P4Rh6Yb (space group #143), Se replacing P (9-fold site), 1 in 12 by SevenNet-0 (machine-learned potential) (remark: doubtful) -> energy of substitution 1.96 eV